DFT results

## clean (111) surface of aluminum, recoil ejection of Al from the surface, kick 50° from the outward normal at a random open azimuth to the Al atom, which has 9 Al-Al bonds to the surface and is outermost, 0.83 nm² cell at 0 K, one trajectory after a recoil of 6.658 eV
r2SCAN molecular dynamics results
backward pull on the Al atom 12.02 fs into the trajectory: -0.04 eV/Å
backward pull on the Al atom 24.18 fs into the trajectory: -1.28 eV/Å
backward pull on the Al atom 34.03 fs into the trajectory: 0.12 eV/Å
backward pull on the Al atom 44.16 fs into the trajectory: 0.95 eV/Å
backward pull on the Al atom 54.9 fs into the trajectory: 1.16 eV/Å
backward pull on the Al atom 68.57 fs into the trajectory: 1.15 eV/Å